Simulation summary

* Ga5BN6 (space group P-62m): RPA@r2SCAN (remark: doubtful: the cell and its end members may not have kept one structure) energy of mixing from BN and GaN in the P-6m2 structure 135.4 meV/atom
* GaB2N3 (space group Amm2): HSE06 (remark: doubtful: it includes the strain energy of another functional's geometry) energy of mixing from BN and GaN in the P-6m2 structure 101.7 meV/atom